Computed values

We ran PET-OMAD-S (machine-learned potential) on Ba2Ca2Au4AsP3 [Cm] and found that its polycrystalline shear wave velocity is 2.185 km s⁻¹ and its θD^el is 254.9 K. When tetragonal Al4Mn4Si3Ge [I4mm] is calculated with SevenNet-l3i5 (machine-learned potential), the polycrystalline shear wave velocity is 2.489 km s⁻¹ and the θD^el is 346.0 K. We ran r²SCAN on orthorhombic SnHf2GeO8 [Cmmm] and found that its polycrystalline shear wave velocity is 3.778 km s⁻¹ and its θD^el is 554.4 K. We ran r²SCAN on tetragonal CoLiBr4 [I-4] and found that its polycrystalline shear wave velocity is 1.113 km s⁻¹ and its θD^el is 117.2 K. When orthorhombic SnPdSb2 [Cmmm] is calculated with PBEsol, the polycrystalline shear wave velocity is 1.557 km s⁻¹ and the θD^el is 181.1 K. When monoclinic Al3Cd3Sb2AsSe3 [Cm] is calculated with PET-MAD-S 1.6 (machine-learned potential), the polycrystalline shear wave velocity is 2.207 km s⁻¹ and the θD^el is 242.3 K. When hexagonal Cr2CSn [P6_3/mmc] is calculated with PBEsol, the polycrystalline shear wave velocity is 2.935 km s⁻¹ and the θD^el is 421.6 K. When monoclinic SrGeNb2O8 [C2/m] is calculated with PBEsol, the polycrystalline shear wave velocity is 2.580 km s⁻¹ and the θD^el is 346.1 K. When Zr3TiSe8 [Cm] is calculated with r²SCAN, the polycrystalline shear wave velocity is 2.212 km s⁻¹ and the θD^el is 258.2 K. We ran HSE06 on GaMn2C MAX phase and found that its polycrystalline shear wave velocity is 3.705 km s⁻¹ and its θD^el is 526.8 K. We ran r²SCAN on VPd2Zn [Fmmm] and found that its polycrystalline shear wave velocity is 2.595 km s⁻¹ and its θD^el is 356.1 K. When tetragonal Cu4Ca4Sb3As [I4mm] is calculated with SevenNet-l3i5 (machine-learned potential), the polycrystalline shear wave velocity is 1.877 km s⁻¹ and the θD^el is 221.1 K. When La2HfZrO7 [Cm] is calculated with PBEsol, the polycrystalline shear wave velocity is 2.062 km s⁻¹ and the θD^el is 265.8 K. We ran PET-OMAD-S (machine-learned potential) on monoclinic ZnCdMg2Se2S2 [C2] and found that its polycrystalline shear wave velocity is 2.125 km s⁻¹ and its θD^el is 247.4 K. We ran PBEsol on tetragonal GaFe8 [I4/mmm] and found that its polycrystalline shear wave velocity is 3.366 km s⁻¹ and its θD^el is 501.2 K. When triclinic PbSn3Ge4Si4 [P1] is calculated with MACE-MPA-0 (machine-learned potential), the polycrystalline shear wave velocity is 2.111 km s⁻¹ and the θD^el is 237.5 K.